| compound | symmetry | theory | remark | electron effective mass m* [mₑ] |
|---|---|---|---|---|
| ordered In₀.₄Sc₀.₄Al₀.₂N | R3m | r2SCAN | - | 0.47 |
| ordered ScIn₀.₅Ga₀.₅O₃ | P3̄m1 | PBEsol | - | 0.28 |
| B₃PAsSb | Imm2 | MS0 | - | 0.35 |
| ScAlNb2O8 | P2 | LDA | - | 2.58 |
| BeScAlSe₄ | I4̄ | BEEF-vdW | - | 0.98 |
| MgCaZn₃O₅ | Imm2 | HISS | - | 0.35 |
| TlTeO3F | P21/m | r2SCAN | - | 0.65 |
| Na₆OTe₂ | P3̄m1 | r2SCAN | - | 0.24 |
| ordered Cs₀.₂₅K₀.₂₅Rb₀.₅MgAs | I4mm | vdW-DF2 | - | 0.11 |
| NaLaTe₂ | R3̄m | optB88-vdW | - | 0.46 |
| GaPOS₃ | P1 | HSE06 | doubtful | 0.77 |
| Li₃TaTe₄ | P4̄3m | PBEsol | - | 1.20 |
| Ga₅P₃Se₃ | Pmm2 | LDA | - | 0.20 |
| Na₂BiOF₅ | I4mm | PBEsol | - | 0.84 |
| K4SeS3 | P3m1 | AM05 | - | 0.59 |
| NaLi₂YAs₂ | P3̄m1 | HSE06 | - | 0.44 |
| In₃AuO₆ | P1̄ | PBEsol | - | 0.21 |
| LuMgNO | P4/mmm | r2SCAN+rVV10 | - | 0.23 |
| CaSiN2 | I-42d | r2SCAN | - | 1.33 |
| ordered Mg₀.₅Zn₀.₅SiSb₀.₅P₁.₅ | P1 | PBEsol | - | 0.28 |
| LiTiRhPb | F4̄3m | r2SCAN | - | 4.31 |
| Mg₃Ga₂O₆ | R3m | LDA | - | 0.27 |
| ordered CsK₀.₅Rb₀.₅Se | P4̄m2 | r2SCAN+rVV10 | - | 0.34 |
| Cs₃SeO₄F | P4̄3m | PBEsol | - | 0.57 |
| RbCsSe | P4/nmm | TASK | - | 0.51 |
| ordered Ba₀.₅Sr₀.₅SO₄ | R3̄ | HSE06 | - | 0.47 |
| RbCu₃O₂ | P3̄m1 | r2SCAN | - | 1.35 |
| ZnTl₂Se₄ | I4̄ | TASK | - | 0.15 |
| Li₂ThGeSeS₃ | Pm | revTPSS | - | 0.77 |
| ScSbO₄ | C2/m | PBEsol | - | 0.78 |
| chalcopyrite zinc silicon nitride | - | r2SCAN | - | 0.35 |
| Na₄H₄TeS₃ | P1 | r2SCAN | - | 0.32 |